Ca2ScNi9 (space group R-3m) by r²SCAN -> mean atomic volume 14 A^3/atom